* a-Ge–As–Se–S (17 at.% Ge, 19 at.% As, 59 at.% Se and 5 at.% S): r²SCAN with HSE06's shift (remark: a learned potential made the glass) RI at 1550 nm 2.592
* amorphous Sn39Zn39Ga22 oxide: r²SCAN (remark: a learned potential made the glass) ε(0) 14.7